| Crystal | System | Functional | Remark | Electric quadrupole coupling constant C_Q of the O-17 nucleus [MHz] |
|---|---|---|---|---|
| amorphous InGaZnO4 of low density (5.53 g/cm³) | O atom (bonded to 1 Ga and 2 Zn; 2.64 Å from the defect) at an O vacancy holding one H (charge -1; as H on metal; the missing O was bonded to 1 In and 2 Ga; nearest metals Ga at 1.6 Å, In at 2.1 Å, Ga at 2.5 Å, Zn at 3.4 Å and In at 3.5 Å) | HSE06 on r2SCAN geometries | such values missed their lab check; a learned potential made the glass; metals trap two of the electrons, and in HSE06 such forms are almost never as stable as charge +1; includes a lasting rearrangement of the glass | 5.67 |